Calculated properties

trigonal Nb14GaLi13O28(10-11) surface (space group P-3) by DFT-r2SCAN (remark: perhaps lowered by a distortion) => E_surf 1.69 J/m²
tetragonal Bi3Tl5O(110) surface (space group I4/mcm) by r2SCAN+rVV10 => E_surf 0.32 J/m²
rhombohedral CoCaO2(10-14) surface (space group R-3m) by DFT-r2SCAN => E_surf 0.78 J/m²
B31 NiSi(111) surface, nonmagnetic calculation by DFT-r2SCAN => E_surf 1.81 J/m²
tetragonal Os4LaB4(100) surface (space group P42/n) by DFT-r2SCAN => E_surf 2.42 J/m²
hexagonal Hg6Zr6C5(0001) surface (space group P-6m2) by DFT-r2SCAN => E_surf 0.23 J/m²
orthorhombic AlAu4Pd5(100) surface (space group Cmmm) by DFT-PBEsol => E_surf 1.55 J/m²
rhombohedral BiLiO3(0001) surface (space group R-3) by DFT-r2SCAN => E_surf 0.22 J/m²
Ba2AuO3 (space group Immm), (110) surface by r2SCAN+rVV10 (remark: perhaps lowered by a distortion) => E_surf 0.66 J/m²
monoclinic SnZn2SiN4(210) surface (space group Pc) by DFT-r2SCAN (remark: may be polar) => E_surf 1.86 J/m²
Au4Ti11N8 (space group R-3m), (0001) surface by DFT-r2SCAN => E_surf 0.99 J/m²
rhombohedral Rh2Si3Te3(2-1-13) surface (space group R-3) by r2SCAN+rVV10 => E_surf 1.11 J/m²
rhombohedral YCsO2(10-11) surface (space group R-3m) by r2SCAN+rVV10 => E_surf 0.70 J/m²
orthorhombic TiMn2Te4(100) surface (space group Pnma) by DFT-r2SCAN => E_surf 0.32 J/m²
Ba3Sr3Lu2Ir2O12 (space group R32), (10-11) surface by DFT-r2SCAN (remark: may be polar) => E_surf 1.34 J/m²
orthorhombic ScSeS(112) surface (space group Pnma) by r2SCAN+rVV10 (remark: perhaps lowered by a distortion) => E_surf 0.19 J/m²
orthorhombic Sr3BSbN2(121) surface (space group Pnma) by r2SCAN+rVV10 (remark: perhaps lowered by a distortion) => E_surf 0.69 J/m²
Ag5Ga6O12 (space group P21/m), (10-1) surface by DFT-r2SCAN => E_surf 0.79 J/m²
tetragonal ZnCdF4(101) surface (space group I41/a) by DFT-r2SCAN (remark: perhaps lowered by a distortion) => E_surf 0.64 J/m²
monoclinic V5S6(001) surface (space group C2/m) by DFT-r2SCAN => E_surf 0.52 J/m²
orthorhombic HgPt4La(130) surface (space group Cmmm) by DFT-r2SCAN => E_surf 1.30 J/m²
monoclinic Mo3MgB8(31-2) surface (space group C2/m) by DFT-r2SCAN => E_surf 1.76 J/m²
triclinic Ta2In5La5Sr4O24(01-1) surface (space group P1) by DFT-r2SCAN => E_surf 1.12 J/m²
H4Si2C2OF2 (space group Imm2), (051) surface by r2SCAN+rVV10 => E_surf 0.21 J/m²